We ran PET-MAD-S 1.6 (machine-learned potential) on Ba2 O7 Ta2 (Imma) ((010) biaxial strain, ε_∥ = +2.25%, ε_⊥ = 0) and found that its elastic strain energy is 15.05 meV/atom and its mean in-plane stress σ_∥ (positive = tensile) is 6.912 GPa.

We ran MACE-MPA-0 (machine-learned potential) on Co2 K1 Mg9 (P6/mmm) and found that its Hill shear modulus is 12.25 GPa, its polycrystalline Young's modulus (Hill) is 31.47 GPa, its elastic stiffness constant C11 is 47.56 GPa, its elastic stiffness constant C12 is 14.42 GPa, its elastic stiffness constant C13 is 23.40 GPa and its elastic stiffness constant C33 is 22.20 GPa.

We ran PBEsol on a 2D slab of Al3 S1 Se1 Te1 and found that its ionization energy is 5.45 eV.

When N5 Nb2 Ti3 (R-3m) is calculated with PET-OMAD-S (machine-learned potential) (remark: without LO-TO splitting), the highest optical phonon frequency at Γ is 626 cm⁻¹.

We ran PET-MAD-S 1.6 (machine-learned potential) on F1 H2 Sc1 (P4/mmm) and found that its frequency of the lowest Γ-point optical mode (negative values denote imaginary frequencies) is -184.8 cm⁻¹.

We ran PBE+rVV10L on Ge1 Sn1 (R-3m) (under uniaxial strain of +0.75% in the [11-20] direction) and found that its calculated E_g is 0.00 eV.

When C5 Si4 Ti1 (Imm2) is calculated with PBEsol, the volume per atom is 10.8 Å^3/atom.

When SnGeSeS3 (P1) (-0.5% uniaxial strain along [001]) is calculated with PBEsol, the lattice parameter a is 5.696 Å, the unit cell dimension b is 5.799 Å, the c-axis lattice parameter is 6.198 Å, the density ρ is 3.866 g/cc, the mean nearest-neighbour distance is 2.286 Å and the minimum first-shell distance around Sn is 2.421 Å.

When Al1 N3 Sc1 Y1 (Imm2) is calculated with PBE (remark: doubtful), the electron effective mass m* is 0.30 mₑ.

We ran PBE on La1 Mn4 Sn2 (I4/mcm) and found that its lattice parameter a is 8.093 Å and its c-axis lattice parameter is 7.820 Å.

We ran PBEsol on Ge2 O6 Ti1 Zr1 (I4mm) (remark: doubtful) and found that its c-axis lattice parameter is 9.107 Å.

We ran rev-vdW-DF2 on Ga1 Ge2 Sb1 Te5 (P3m1) ((0001) biaxial strain, ε = +1.2%) and found that its elastic strain energy is 1.568 meV/atom and its mean in-plane stress σ_∥ (positive = tensile) is 0.764 GPa.

When Al2 As2 Ga1 P1 (I-4m2) ((001) biaxial strain, ε_∥ = +3%, ε_⊥ = 0) is calculated with PBE, the frequency of the lowest Γ-point optical mode (negative values denote imaginary frequencies) is 85.34 cm⁻¹.

When Pb1 Se2 Zn1 (P3m1) is calculated with HSE06@PBE, the calculated smallest direct gap is 1.875 eV.

We ran revTPSS on C1 Ge8 Sn3 (Pm) and found that its density of states within about 0.4 eV of the Fermi energy is 0.156 states/eV per atom.

When K2Si4O9 (P-1) (-2.4% uniaxial strain along [100]) is calculated with MACE-MPA-0 (machine-learned potential), the elastic strain energy is 1.764 meV/atom and the σ_uniaxial (tensile > 0) is -1.437 GPa.